low-density non-crystalline SiO₂, reaction Si-O + HCl → Si-Cl + H-O of one molecule with one Si-O bond, at one 1.62 Å bond picked as typical, with the attacked Si bonded to 4 O, and the leaving O to 2 Si at an angle of 129° to the bond
functional: r2SCAN+rVV10
remark: barely checked against measurements; the glass is a bond-switching model; probably about 0.2 eV too low, to judge by coupled cluster on molecules
reaction barrier measured from the free molecule and the empty glass: 1.58 eV
transition-state energy above the molecule's lowest state beside the bond: 1.86 eV

Si(100)-(2×1):H with one H on each dimer atom, etch step (*Si)2SiBr2 + Br(g) → (*Si)SiBr3 + *Si• (Br• breaking the Si-Si back bond; once the site has reacted with 1 HBr), 1.18 nm² cell
functional: HSE06-D3(BJ)//r2SCAN+rVV10
remark: this method missed its lab check on barriers; a barrierless path may exist; a structure isn't fully relaxed; its electronic state is in doubt; semilocal DFT tends to lower or remove radicals' barriers; the path was followed in a higher electronic state; without the halogen atom's spin-orbit coupling
E_TS relative to the separated reactants: -0.91 eV